DFT results

SrMg2PtGa (space group I4mm), (100) surface, 6.6 Å film by HISS+SOC → calculated VBM–CBM gap 0.0 eV